crystal & system & method & remark & result \\
\hline
reaction Ir(acac)* + H* → Ir* + Hacac* on Al/Ir-terminated IrAl(110) & Hacac: acetylacetone (enol), acac: acetylacetonate & rev-vdW-DF2 & this method puts whole depositions too far uphill & energy change of the surface reaction, each species adsorbed on its own 0.60 eV \\
amorphous SiO$_{2}$ surface bearing 4.1 OH groups per nm² & reaction O-H* + SiMe2Cl2 → O-SiMe2Cl* + HCl (SiMe2Cl2 = dichlorodimethylsilane), 1.45 nm² supercell & r²SCAN+rVV10 & not checked against measurements; one patch of a glass that a learned potential made; the reference surface relaxed to a lower form; the slab has a lower form & ΔE, separated reactants → adsorbed products -0.63 eV; reaction energy between isolated reactants and isolated products -0.33 eV; gaseous product desorption energy 0.30 eV \\